Calculated properties

Crystal, Case, Method, Remark, Result
α-cristobalite SiO2(101) surface with 4.9 single silanol groups per nm², "C atom (in a molecule with no bond to the surface; bonded to 3 H and C; one of 2 alike) of intact adsorbed SiMe3(NEt2), adsorption density 0.61 nm⁻²", r2SCAN ΔSCF on r2SCAN+rVV10 geometries, not checked against measurements, core-level C 1s binding-energy shift (relative to C bonded to 3 H and C in gaseous SiMe3(NEt2)) 0.00 eV; initial-state part of the C 1s shift (relative to C bonded to 3 H and C in gaseous SiMe3(NEt2)) 0.55 eV; final-state (screening) part of the C 1s shift (relative to C bonded to 3 H and C in gaseous SiMe3(NEt2)) -0.55 eV
Ru(0001)-(2×2) with 0.25 ML of O in hcp sites, "C atom (bonded to H and 2 C, and to Ru of the surface; one of 4 alike) of intact adsorbed benzaldehyde, adsorption density 0.99 nm⁻²", PBEsol ΔSCF on r2SCAN+rVV10 geometries, not checked against measurements; a bond of the surface opens, "core-level C 1s binding-energy shift (relative to C bonded to H and 2 C in gaseous benzaldehyde, 1.38 and 1.40 Å from its heavy neighbours, after adding the adsorbate-free surface's work function) -1.36 eV"
"Si(100)-(2×1), with one Cl on each dimer atom", "C atom (in C2H4O; bonded to 3 H and C) of reacted MeCHO (inserted into a surface Si-Si bond), coverage 0.85 per nm²", HSE06 ΔSCF on r2SCAN+rVV10 geometries, not checked against measurements; other products may be lower, core-level C 1s binding-energy shift (relative to C bonded to 3 H and C in gaseous MeCHO) -1.58 eV
clean Mo(110), "C atom (bonded to 2 H, O and C) of intact adsorbed EtOH, adsorption density 0.89 nm⁻²", PBEsol ΔSCF on r2SCAN+rVV10 geometries, not checked against measurements, "core-level C 1s binding-energy shift (relative to C bonded to 2 H, O and C in gaseous EtOH, after adding the adsorbate-free surface's work function) -1.00 eV"
bare α-Al2O3(0001), "C atom (in CH3; bonded to 3 H, and to Al of the surface) of reacted SiMe3(OH) (split into C2H7OSi (on Al and O) and CH3 (on Al)), coverage 0.73 per nm²", HSE06 ΔSCF on r2SCAN+rVV10 geometries, not checked against measurements; other products may be lower, core-level C 1s binding-energy shift (relative to C bonded to 3 H and Si in gaseous SiMe3(OH)) -1.75 eV
amorphous HfO2 with 6.7 OH groups/nm², "C atom (bonded to 2 H and 2 C) of intact adsorbed EtCOOH, adsorption density 0.84 nm⁻²", PBEsol ΔSCF on r2SCAN+rVV10 geometries, "not checked against measurements; one small patch, and a learned potential made the glass", core-level C 1s binding-energy shift (relative to C bonded to 2 H and 2 C in gaseous EtCOOH) -0.97 eV